First-principles data

crystal, symmetry, case, theory, remark, result, expt.
tetragonal ordered In0.25Al0.25Ga0.5Sb, "I-4, No. 82", -, HSE, -, computed band gap 1.0 eV, -
tetragonal calcium sulfate, "I4_1/amd, No. 141", -, GGA-PBEsol, -, shear modulus (Hill average) 34.40 GPa; Young's modulus (Hill average) 90.01 GPa; elastic constant C11 142.2 GPa; elastic constant C12 13.76 GPa; elastic constant C13 51.21 GPa, "CaSO4 (anhydrite): shear modulus 29.3 GPa (single crystal, 298 K, isotropic aggregate value); CaSO4 (anhydrite, Cmcm): Young's modulus 79 GPa"
tetragonal ZrNb, "P4/nmm, No. 129", -, r²SCAN, -, "resistivity times mean free path, ρλ (along c) 11.22 10⁻¹⁶ Ω m²", -
trigonal ordered Si0.5Ge0.5, "P3m1, No. 156", at 3 GPa, GGA-PBEsol, -, volume 21 Å³/atom, -
RuIn2, Fddd, -, LDA, -, formation energy 0.0 eV/atom, -
rhombohedral Cd3Zn4Se7, "R3m, No. 160", -2% biaxial strain in the (0001) plane, Stillinger-Weber (force field), -, "energy relative to the unstrained cell 8.144 meV/atom; mean in-plane stress, positive in tension -2.621 GPa", -
monoclinic NaTlSeS2, "Cc, No. 9", -, PET-MAD-S 1.6 (machine-learned potential), -, bulk modulus 19 GPa, -
tetragonal SrAl2Te4, "P4/nbm, No. 125", -3% biaxial strain in the (110) plane, GGA-PBEsol, -, computed smallest direct gap 1.036 eV, -
Li2RuIn, F-43m, -, LDA, -, formation energy 0.0 eV/atom, -
tetragonal Zr2PdSb3, "P-4m2, No. 115", -1.5% biaxial strain in the (001) plane, GGA-PBEsol, -, volume 21 Å³/atom, -
monoclinic Li2CdSiSe3Te, "Cm, No. 8", -, TPSS, -, electron effective mass 0.19 m_e, -
orthorhombic ScSn2, "Cmcm, No. 63", -, SCAN+rVV10, -, density of states within about 0.2 eV of the Fermi level 0.439 states/eV per atom, -
trigonal KMgAsCl6, "P312, No. 149", -, GGA-PBEsol, without LO-TO splitting, highest zone-center phonon 316 cm-1, -
orthorhombic Pb4SnTe5, "Immm, No. 71", -, HSE, -, computed band gap 0.9 eV, "Pb0.8Sn0.2Te (alloy, Fm-3m): band gap 0.21 eV (300 K, p-type, electrolyte contact, near-surface region, capacitance-voltage extrapolation)"
tetragonal Ag2NiCu, "P4/mmm, No. 123", -, r²SCAN, -, "density of states within about 0.2 eV of the Fermi level 0.524 states/eV per atom; mean Fermi velocity 5.589 10⁵ m/s; Drude plasma energy (mean over directions) 6.142 eV; Drude plasma energy (in the basal plane) 6.153 eV; Drude plasma energy (along c) 6.122 eV; resistivity times mean free path, ρλ (mean over directions) 8.800 10⁻¹⁶ Ω m²", -
orthorhombic Ir2CuPtAl4, "C222, No. 21", -, GGA-PBEsol, -, density of states within about 0.2 eV of the Fermi level 0.312 states/eV per atom, -
hexagonal Sc2Y, "P6/mmm, No. 191", -, HISS, -, computed band gap 0.0 eV, -
tetragonal BeMgSe2, "I-42d, No. 122", -, GGA-PBEsol, -, computed smallest direct gap 2.605 eV, -
orthorhombic Pb2ZnO3, "Immm, No. 71", -, RPA@r2SCAN, -, formation energy -1.1 eV/atom, -
trigonal SrBi2O6, "P-31m, No. 162", at 6 GPa, GGA-PBEsol, -, lowest optical phonon at the zone centre (negative if imaginary) 73.57 cm⁻¹; mean electronic relative permittivity 4.517; long-wavelength refractive index (mean over directions) 2.125; birefringence (extraordinary less ordinary index) -0.293, -
hexagonal TiTaInC, "P-6m2, No. 187", -, HSE, -, computed band gap 0.0 eV, -
L1₁-ordered PtCu, -, -, HSE, -, volume 14 Å³/atom, -
trigonal Ba2SCl2, "P-3m1, No. 164", -, optB88-vdW, -, elastic constant C33 41.73 GPa; elastic constant C44 22.54 GPa; Poisson's ratio (Hill average) 0.314, -
monoclinic Cd3PFI2, "Pm, No. 6", -, MS-PBEl, -, volume 34 Å³/atom, -